V_O in amorphous In-Ga-Zn-O (In:Ga:Zn = 1:1:2 at. ratio), avg. over sites
functional: HSE06 + transition-state theory with r²SCAN prefactors
remark: a learned potential made the glass; not checked against measurements
log10 of the lowest-barrier hop's rate per second (charge +2, the vacancy moves, at 100 °C): 4.2

SiH3SiHSiH3/NbSi2(10-12) (Si termination, CH3 precoverage 7.8 nm⁻²), 1.53 nm² surface supercell
functional: r²SCAN+rVV10//rev-vdW-DF2
remark: the same calculation in rev-vdW-DF2 missed its lab check on clean surfaces; the surface itself rearranges; the layer rearranges into a higher form than its reference, and a lower one may exist; an adsorbed state may be short-lived; may include a further rebuilding of the surface
formation energy (against SiH4(g) and H2(g)): 0.81 eV
change in adsorption energy from the clean surface (positive if weaker): 2.52 eV

amorphous SiO2 film on amorphous InGaZnO4, O atom (bonded to 3 Si at 1.74 to 1.77 Å; 4.5 Å from the defect's centre; 5.7 Å into the amorphous SiO2 from the interface) at an O vacancy (charge +2; 3.2 Å into the amorphous SiO2 from the interface) in a stack
functional: HSE06 ΔSCF
remark: atoms' shifts narrowly missed their lab check; one small model of the interface; includes a wider rearrangement of the stack; atoms move off their sites; includes this model's interface dipole; not converged with the cell's size
core-level O 1s binding-energy shift (relative to the mean line inside the amorphous InGaZnO4 without the defect): 4.78 eV

Se-doped InAlP2 (P4̅m2), 3.12% Se_P, 6.8×10²⁰ cm⁻³, ordered alloy, periodically repeated neutral dopants, lattice constants fixed at the undoped r2SCAN values, no SOC
functional: HSE06 on r²SCAN geometries
remark: not checked against measurements
band velocity relative to the undoped band's (corrected for the array's band folding, at the Fermi surface): 1.04
spectral weight kept by the unfolded band (at the Fermi surface): 85 %
share of the band on Se (at the Fermi surface): 3.4 %
share of the band on the replaced atom before doping (at the Fermi surface): 1.2 %

silylation channel of the gas-phase MoO2I2 + Si2Cl6 reaction leading to MoO2(SiCl3)I + SiCl3I
functional: transition-state theory with Eckart tunneling on r²SCAN-D4//ωB97X-D3(BJ)
remark: not checked against measurements; a lower saddle may exist
log10 of the rate constant in cm³ molecule⁻¹ s⁻¹ (100 °C, high-pressure limit): -50.0
log10 of the rate constant in cm³ molecule⁻¹ s⁻¹ (200 °C, high-pressure limit): -42.9
log10 of the rate constant in cm³ molecule⁻¹ s⁻¹ (300 °C, high-pressure limit): -38.2
log10 of the rate constant in cm³ molecule⁻¹ s⁻¹ (400 °C, high-pressure limit): -34.9

abstraction B(CH3)3(g) + CF3(g) → B(CH2)(CH3)2(g) + CHF3(g)
functional: transition-state theory with Eckart tunneling on CCSD(T)//ωB97X-D3(BJ)
remark: this method's rates of abstraction were about tenfold off measurements
log10 of the rate constant in cm³ molecule⁻¹ s⁻¹ (100 °C, high-pressure limit): -17.5
log10 of the rate constant in cm³ molecule⁻¹ s⁻¹ (200 °C, high-pressure limit): -16.8
log10 of the rate constant in cm³ molecule⁻¹ s⁻¹ (300 °C, high-pressure limit): -16.3
log10 of the rate constant in cm³ molecule⁻¹ s⁻¹ (400 °C, high-pressure limit): -15.9

the reaction HCOOH* → COOH* + H* on Ir(111) precovered with 2.5 Me-amd per nm², 1.61 nm² cell, Me-amd: N,N'-dimethylacetamidinate
functional: r²SCAN+rVV10//rev-vdW-DF2
remark: not checked against measurements
reaction energy (each species adsorbed separately): -0.75 eV

Si-on-Hf substitutional defect near the amorphous HfO2/amorphous SiO2 heterointerface, 7-coordinated site (all O) in amorphous HfO2, 0.3 Å away from interface 2
functional: r²SCAN
remark: one site in one model; a metastable level in HSE06; the glass itself may hold the carrier; not converged with the cell's size; the same calculation in HSE06 missed its lab check
transition level above valence band of amorphous HfO2 (-1/-2): 3.88 eV

polar orthorhombic (Pca21) ZrO2 with Ga on 6.25% of the cation sites and compensating vacancies on 1.56% of the O sites, in-plane cell vectors of the polar phase's (111) plane scaled by -1% biaxial strain, own orientation of lowest energy, one special quasi-random Zr30Ga2O63 cell
functional: GGA-PBEsol
remark: not checked against measurements; the best-oriented polar phase is strongly distorted
calculated band gap (counting any defect levels): 3.6 eV

gaseous NbPhCl4⁺, doublet, cation of: tetrachloro(phenyl)niobium
functional: ωB97X-D3(BJ)
zero-point energy: 2.604 eV

bare Ta(110), ordered monolayer of the alkyne C14H26 (R-C≡CH → RCC* + ½ H2, R = dodecyl), 4.35 molecules per nm², 1 per cell
functional: r²SCAN+rVV10 on rev-vdW-DF2 geometries
remark: this kind of calculation missed its lab check; such changes were mostly too negative
change in work function on coating: -1.06 eV

amorphous oxide of Ga and Zn in the atomic ratio 1:5, Zn atom (neighbours O at 1.97 and 2.02 Å; H at 1.67 Å; nearest metal Ga at 2.70 Å; 1.67 Å from the defect) at an O vacancy with one H 2.5 Å away (charge -1; as H on metal; the missing O was bonded to 1 Ga and 3 Zn; the metals nearest to the vacant site are Ga at 1.6 Å, Zn at 1.6 Å, Zn at 1.7 Å, Zn at 2.5 Å and Ga at 3.2 Å)
functional: r²SCAN ΔSCF
remark: not checked against measurements; a learned potential made the glass; metals trap two of the electrons, and in HSE06 such forms are almost never as stable as charge +1; without the cell's charged background, about 0.2 eV higher per unit of positive charge
core-level Zn 2p binding-energy shift (relative to its element's mean in the defect-free film): 0.45 eV